{"formula": "InGa2AlP4", "sg": "Cm, no. 8", "xc": "PET-OMAD-S (machine-learned potential)", "formation energy [eV/atom]": -0.38}